Computed values

clean Cu(111), reaction Hf(MeCp)2Me(OMe) → C14H19HfO* + H* (by C-H scission; Hf(MeCp)2Me(OMe) = methoxo(methyl)bis(methylcyclopentadienyl)hafnium), 1.48 nm² slab cell, gas phase at 10 Pa by transition-state theory on optB88-vdW//r2SCAN+rVV10 (remark: r2SCAN+rVV10 missed its lab check on sticking probabilities) -> Arrhenius activation energy of the reaction from the adsorbed state (250 °C) 1.28 eV, log10 of the rate constant of the reaction from the adsorbed state in s⁻¹ (250 °C) -1.4, log10 of the reverse rate constant in s⁻¹ (250 °C) 4.6, log10 of the reaction probability per collision (250 °C) -9.7
amorphous phase of InGaZnO$_4$ (3 K/ps quench), O atom (neighbours Ga at 1.81 Å (which has 4 O), Zn at 1.97 Å (5 O), In at 2.05 Å (4 O); 3.57 Å from the defect) at an O vacancy holding one H (charge 0; as H on metal; the missing O was bonded to 2 In, 1 Ga and 1 Zn; nearest metals In at 1.6 Å, Ga at 2.3 Å, Zn at 2.3 Å, In at 2.4 Å and Ga at 3.4 Å) by LAK on r2SCAN geometries (remark: not checked against measurements; a learned potential made the glass; it may ionize in a larger cell; this form is never the stable one in HSE06) -> isotropic ¹⁷O hyperfine coupling -51.2 MHz, principal ¹⁷O hyperfine value (smallest in size) -39.8 MHz, principal ¹⁷O hyperfine value (middle in size) -40.1 MHz, principal ¹⁷O hyperfine value (largest in size) -73.8 MHz
non-crystalline Al$_2$O$_3$ carrying 7.2 OH per nm² of surface, surface Al atom (bonded to 4 O; 3.0 Å below the surface's top heavy atom; one of 4 alike) by HSE06 ΔSCF on r2SCAN+rVV10 geometries (remark: one small patch, and a learned potential made the glass; the surface is metastable, as it has a lower form; its calibration, in a metal, may not carry over) -> core-level Al 2p3/2 binding energy (from the vacuum level, calibrated to one measured line) 79.28 eV
gas-phase reaction Al(CH3CH(CH2)CH3)I2 → Al(CH3CHCH2)I2 + CH3 by a collision-limit estimate on PBE0-D3(BJ) with Lindemann falloff (remark: not checked against measurements) -> log10 of an upper bound on the rate constant in s⁻¹ (300 °C, in 100 Pa of N2) -9.4